Simulation summary

Compound	Space group	lab value	Functional	Formation energy [eV per atom]
Be₂PoTe	P4̄m2, no. 115	-	DFT-HSE06	-0.34
La₄NiBi₂	I4̄2d, no. 122	-	DFT-PBEsol	-0.64
Ge₂SiS₆	Ibam, no. 72	-	DFT-HSE06	-0.45
PdGaSn	F4̄3m, no. 216	-	DFT-r2SCAN	-0.39
Ti₄Pt₂C₃	P3̄m1, no. 164	-	DFT-r2SCAN	-0.91
Y₅Pd₂Cu₂	I4/mmm, no. 139	-	DFT-r2SCAN	-0.48
NaSmS₂	R3̄m, no. 166	-	r²SCAN+rVV10	-2.12
YNb27V26C54	P-3m1	-	DFT-PBEsol	-0.51
Mg₃Ga₂Se₆	C2, no. 5	-	DFT-r2SCAN	-1.10
TaMoSbTe₃	Pmn2₁, no. 31	-	r²SCAN+D4	-0.18
TcIn₁₄Al₁₆SnSb₃₂	P4̄2m, no. 111	-	r²SCAN+rVV10	-0.16
YReB₄	Pbam, no. 55	-	DFT-r2SCAN	-0.64
BaIn₂O₄	P2₁/c, no. 14	-	DFT-HSE06	-1.93
KSc₃O₅	C2/m, no. 12	-	r²SCAN+rVV10	-3.51
Fe₂Co₄SiAs	P4/mmm, no. 123	-	DFT-r2SCAN	-0.22
Cu₂PdPt₂O₅	Cccm, no. 66	-	DFT-r2SCAN	-0.64
PdHgAl	P4mm, no. 99	-	DFT-r2SCAN	-0.42
CaCu₃Zn₂V₂O₁₂	Pn3̄, no. 201	-	DFT-r2SCAN	-1.76
MgAu3	I4/mmm	-	DFT-r2SCAN	-0.40
VS	Pmmn, no. 59	VS (phase not stated): formation enthalpy = -45 kcal/mol (298 K)	r²SCAN+rVV10	-1.23
Rb₂MgO₂	P4₂/mbc, no. 135	-	DFT-HSE06	-1.54
Li6Pb2O7	P-1	-	DFT-r2SCAN	-1.66
Al₈Sb₃As₅	P4̄2m, no. 111	-	r²SCAN+rVV10	-0.44
Ca₃NTe	Pm3̄m, no. 221	-	DFT-r2SCAN	-1.21